Computed values

With DFT (r2SCAN), we obtain for WTi4 (C2/m) an energy of formation of 0.02 eV/atom. Calculations on Ba3La6CoCu2 (P-31m, no. 162) (P-31m ordering, 33% unlike pairs) with MACE-MPA-0 (machine-learned potential) yield an energy of formation of 0.02 eV/atom.